DFT results

Q: What does SevenNet-0 (machine-learned potential) give for trigonal ScAg2InO4 (11-20) (P-3m1) (8.1 Å thick film)?
A: The surface energy γ is 0.85 J m⁻².

Q: What does r²SCAN give for the (010) surface of CaIn2SnBi2 (Pmc21) (10.7 Å film)?
A: The surface energy γ is 0.45 J m⁻².